first transition state for Ge–Si bond cleavage in Ge(SiH₃)(OH)₂-SiH₃ (SiGe cluster model) by HCl in water, 3 further explicit waters, etchant at 1 mol/L, its parts already together, direct path with no adduct; at this point: Ge-Cl forms and Ge-Si breaks by ωB97M-V/SMD//B3LYP-D4 => Wiberg bond order between the central Ge and the leaving Si 0.08, charge of the central Ge in Knizia's intrinsic atomic orbital scheme 1.11 e, partial charge on the leaving silicon from intrinsic atomic orbital analysis -0.26 e, Ge-Cl Wiberg bond order (forming bond) 0.84
ordered Ga₀.₁₂₅Al₀.₈₇₅N in No. 8, zinc in an interstitial position, ordered alloy by G₀W₀@r²SCAN + r²SCAN relaxation energies (remark: a lower state may be missing; the host's gap may be too narrow; not converged with the cell's size; not checked against measurements) => trap level E_t − E_v (2+/0) 4.07 eV
Si–O bond cleavage by aqueous NH₂O⁻ in the low-k organosilicate cluster model Si(CH₃)₃-OSiH₃, 3 additional explicit H₂O, etchant at 1 mol L⁻¹, associative reaction path by ωB97M-V/C-PCM//B3LYP-D4 (remark: this method missed its lab check) => G(reactant complex) − G(separated reactants) at 25 °C 37.9 kJ mol⁻¹, Gibbs energy of activation Δ‡G for TS1 measured from the isolated reactants (formation of the Si-O bond, 25 °C) 48.1 kJ mol⁻¹, free energy of the adduct intermediate relative to the isolated reactants at 25 °C 42.0 kJ mol⁻¹, relative free energy of TS2 at 25 °C (Si-O cleavage, separated reactants taken as zero) 53.2 kJ mol⁻¹, ΔG of the product complex vs. separated reactants (25 °C) 9.6 kJ mol⁻¹
gas-phase silylation TS for SiH₃N(CH₃)₂ + SiH₂Cl₂ → SiH₃SiHCl₂ + HN(CH₃)₂, reaction path with spin multiplicity 1 by ωB97X-D3(BJ) => abs(ν_imag) 99 cm^-1, Σq_Hirshfeld (atoms of reactant 1) 0.47 e